DFT results

1. BaMg2Si2O7 (space group C2/c), +4.5% biaxial strain in the (001) plane: DFT-HSE06 (remark: doubtful; without LO-TO splitting) highest phonon wavenumber at q = 0 (without LO–TO splitting) 1064 cm⁻¹
2. C16H6Cl2N4 (space group P21/c), at 2 GPa: HSE06+D3(BJ) (remark: without LO-TO splitting) highest phonon wavenumber at q = 0 (without LO–TO splitting) 3252 cm⁻¹
3. Os2Ni9As (space group P4/mmm): PET-OMat-S (machine-learned potential) (remark: without LO-TO splitting) highest phonon wavenumber at q = 0 (without LO–TO splitting) 248 cm⁻¹
4. AgNaIn2S4 (space group I-42m): PET-OMat-S (machine-learned potential) (remark: without LO-TO splitting) highest phonon wavenumber at q = 0 (without LO–TO splitting) 294 cm⁻¹